- CaLa2Ru in C2/m, #12: HSE12 calculated band-gap energy 0.00 eV